Simulation summary

Crystal	Symmetry	Theory	max. Γ phonon freq. (computed cell) [1/cm]
SrNi2Ge2	Fmmm	MACE-MPA-0 (machine-learned potential)	211.8